First-principles data

With r2SCAN, we obtain for CaCu₆Sb₂ [P4/mmm] a formation energy of -0.17 eV per atom.
With r2SCAN, we obtain for TaW₄Mo₄ [I4/mmm] a formation energy of -0.07 eV per atom.
Calculations on La₂FeAuC [P4/mmm] with r2SCAN yield a formation energy of -0.43 eV per atom.
Calculations on La4RhGe [P21/m] with r2SCAN yield a formation energy of -0.63 eV per atom.
With r2SCAN+rVV10, we obtain for Ca8AsP3I4 [R-3m] a formation energy of -1.65 eV per atom.
With r2SCAN, we obtain for RbAsH₂ [Pmmn] a formation energy of -0.30 eV per atom.
With r2SCAN, we obtain for PaCm2O6 [Immm] a formation energy of -3.62 eV per atom.
With r2SCAN, we obtain for ZrRu₂Zn [P4/mmm] a formation energy of -0.34 eV per atom.
With r2SCAN+rVV10, we obtain for KGaBiH [P3m1] a formation energy of -0.34 eV per atom.
With r2SCAN, we obtain for Ce3CuSiS7 [P63] a formation energy of -1.83 eV per atom.
Calculations on Zr2TiS6 [C2/m] with r2SCAN+rVV10 yield a formation energy of -1.68 eV per atom.
Calculations on C₁₁H₁₅N₃O₅ [P2₁] with r2SCAN+rVV10 yield a formation energy of -0.30 eV per atom.
With r2SCAN+rVV10, we obtain for Cs₄AuCl₃ [Cmmm] a formation energy of -1.78 eV per atom.
Calculations on C₅H₅Br₅ [P2₁/c] with r2SCAN+rVV10 yield a formation energy of -0.05 eV per atom.
Calculations on Cs₂LiCaI₅ [Cmc2₁] with r2SCAN+rVV10 yield a formation energy of -1.72 eV per atom.
With r2SCAN, we obtain for YSc₂SnB [P4/mmm] a formation energy of -0.64 eV per atom.